Calculated properties

| crystal | symmetry | system | theory | remark | result |
|---|---|---|---|---|---|
| a-Si₃N₄ surface bearing 4.3 NH₂ groups and 4.3 NH groups per nm² | - | reaction [C2H3O2]* + MoF6 → F* + [C2H3O2]MoF5 at a full inhibitor layer of acetic acid (bound by AcOH + NH2* → C2H3O2* + NH3; 4.3 per nm²), 1.16 nm² surface unit cell, gas-phase pressure of 10 Pa | transition-state theory on r²SCAN+rVV10 | not checked against measurements; from a constrained structure, not a true saddle; its edge-sharing tetrahedra may be unusually reactive; one patch of a glass that a learned potential made; the slab has a lower form; with estimated vibrations | log10 of the net rate per site in s⁻¹, ignoring competing reactions (250 °C) -5.6; log10 of the net rate per site in s⁻¹, ignoring competing reactions (400 °C) -4.4; log10 of the net rate per site in s⁻¹, ignoring competing reactions (550 °C) -3.6 |
| the gas-phase reaction LaCl2(OiPr) → LaCl2 + OiPr | - | - | ωB97M(2)//PBE0-D3(BJ) | not checked against measurements | bond dissociation enthalpy at 298 K 497.6 kJ/mol |
| Si-I | - | (As(Si) + Pt(Si)) complex, charge -1, spin 1, about C3v symmetry, nucleus: Si with 4 Si at 2.35 to 2.36 Å, 5.99 Å from the atom with the most spin, mean of 3 alike | DD-PBE0 on HSE06 geometries | the ground state is unsure; sensitive to the k-mesh | net spin on the atom (in its Voronoi cell) 0.013 electrons |
| hexagonal GaN | - | (F(N) + Vac(Ga)) complex, charge +2, spin 3/2, about Cs symmetry, nucleus: Ga with 4 N at 1.93 to 1.95 Å, 1.94 Å from the atom with the most spin, mean of 2 alike | PBEsol on HSE06 geometries | a state with opposed spins is lower; the ground state is unsure | quadrupole coupling eQVzz/h of ⁶⁹Ga 10.9 MHz; net spin on the atom (in its Voronoi cell) -0.001 electrons |
| the Σ17 (530)[001] symmetric tilt grain boundary in bcc Ta | - | - | DFT (r2SCAN) | not checked against measurements | work of separation 4.02 J/m² |
| bixbyite In2O3 | Ia-3 | N on O's site, in its lowest form at each charge | hybrid DFT (HSE06) | the supercell may bias an open shell's anisotropy; it may have changed its form; not checked against measurements | change in formation energy at -2% biaxial strain in the (001) plane in the most favourable orientation (charge +2, Fermi level at the valence band top) 6 meV |
| Si₃₆F₈O₆₈ model of FSG (SiOF) containing 7 atom % F | - | one HF molecule, at the migration bottleneck of one glass model, centred 2.65 Å from the nearest atom before gas insertion, tightest contact 2.19 Å from guest H to host O | rev-vdW-DF2 on r²SCAN+rVV10 geometries | not checked against measurements; the glass is a bond-switching model; the gas only turns or shifts at the saddle | barrier to permeation (highest point of the easiest path through the glass, relative to the free gas) -0.10 eV; barrier to diffusion (highest point of the easiest path through the glass, relative to the lowest site) 0.27 eV |
| monolayer PtSe2 on a polar monolayer of CuInP2Se6 | - | √3×√3 on 1×1 cells, rotated by 30°, the polar layer strained to fit, the polar layer's dipole away from PtSe2, which lies on its side without the Cu | rev-vdW-DF2 | not checked against measurements | interlayer binding energy 19.61 meV/Å²; interlayer spacing between the facing atomic planes 2.960 Å; electrostatic potential step (vacuum above minus below) -0.497 V |
| alpha-SnO | P4/nmm | La(Sn) defect, μi = μi(pure element) for every species | rev-vdW-DF2 with HSE06 band edges | an unsure finite-size correction; not checked against measurements | formation energy with Fermi level in mid gap -3.28 eV; most stable charge with Fermi level in mid gap 1 e |
| gaseous CoOI | - | name: iodooxocobalt | ωB97M-V//ωB97X-D3(BJ) | - | change in the anion's energy on relaxing from the neutral's geometry -0.06 eV |
| alpha-quartz SiO2 | P3221 | Ge on Si's site next to interstitial H, charge 0, spin 1/2, about C1 symmetry | r²SCAN on HSE06 geometries | this charge is never the stable one | net spin on all the Ge atoms 0.53 electrons; net spin on all the H atoms 0.00 electrons; net spin on all the O atoms 0.46 electrons; net spin on all the Si atoms 0.01 electrons |
| wurtzite AlN with Zn on 16.7% of the cation sites and Hf on 16.7% of the cation sites | - | (0001) film at +1% biaxial strain, one quasi-random Al32Zn8Hf8N48 cell | r²SCAN+rVV10 | not checked against measurements | lattice constant a 3.246 Å; lattice constant c 5.006 Å |
| gaseous Ni(NMe2)2 | - | name: bis(dimethylamido)nickel | binary-encounter-Bethe (BEB) theory on Hartree-Fock orbitals with an ωB97M-V threshold | not checked against measurements; its ionization threshold is unsure; Hartree-Fock's electronic state may differ from DFT's; a ground state's spin is unsure | total electron-impact ionization cross section at 50 eV 17.0 Å²; total electron-impact ionization cross section at 70 eV 18.3 Å²; total electron-impact ionization cross section at 100 eV 18.1 Å²; total electron-impact ionization cross section at 200 eV 14.9 Å²; total electron-impact ionization cross section at 500 eV 9.11 Å²; total electron-impact ionization cross section at 1000 eV 5.64 Å² |
| one potassium atom on an unsupported, defect-free monolayer of 1H-MoS₂ | - | - | RPBE on r²SCAN+rVV10 geometries | not checked against measurements | barrier to pass through the sheet from where it lands 10.91 eV |
| the gas-phase reaction SnMe3(O2CH) → SnMe3 + O2CH | - | - | PBE0-D3(BJ) | - | shortest Sn-O distance to the leaving ligand in the reactant 2.074 Å; longest Sn-O distance to the leaving ligand in the reactant 2.865 Å; total Wiberg-Mayer bond order to the leaving ligand 0.60; relaxed force constant of the bond that breaks 178 N/m; Bader charge on the leaving ligand in the reactant -0.73 e; electronic dissociation energy to unrelaxed fragments 436 kJ/mol |
| aqueous cleavage of the Si-O bond of SiF3-OB(OH)3⁻ (a cluster model of borosilicate glass) by water | - | associative route in pure H₂O, 3 explicit waters in addition to the reactants | PBE0-D3(BJ)/SMD//B3LYP-D4 | this method missed its lab check | Gibbs energy of the reactant complex relative to the separated reactants (25 °C) 9.4 kJ/mol; Gibbs energy of the first transition state relative to the separated reactants (Si-O forms, 25 °C) 27.7 kJ/mol; Gibbs energy of the first intermediate relative to the separated reactants (adduct, 25 °C) 19.3 kJ/mol; Gibbs energy of the second intermediate relative to the separated reactants (adduct, 25 °C) -1.2 kJ/mol; Gibbs energy of the third transition state relative to the separated reactants (H transfer, 25 °C) 15.9 kJ/mol; Gibbs energy of the third intermediate relative to the separated reactants (adduct, 25 °C) 5.4 kJ/mol |